Crystal & Space group & Method & Result \\
\hline
NiCoGeO4 & P4_122 & r²SCAN+U & net magnetization 0.00 μB per atom \\
AcSeCl & Pnma & r²SCAN+rVV10 shifted to the HSE06 gap & calculated E_onset − Eg 0.73 eV; direct absorption onset at α = 10 μm⁻¹ 4.47 eV; α_direct at λ = 589 nm 0.00 per μm; ideal solar cell efficiency for a 0.5 μm thick absorber with direct absorption only 2.6 % \\